Calculated properties

| formula | space group | theory | formation enthalpy [eV per atom] | measured |
|---|---|---|---|---|
| YCu3O4 | Pm-3n | r2SCAN | -1.6 | - |
| YCaO2 | P4/mmm, No. 123 | r²SCAN+rVV10 | -3.2 | - |
| ZnPbAg2S4 | I-4, No. 82 | r²SCAN+rVV10 | -0.3 | - |
| praseodymium disilicide | I4_1/amd, No. 141 | r2SCAN | -0.6 | PrSi2 (phase not stated): formation enthalpy = -184.5 kJ/mol |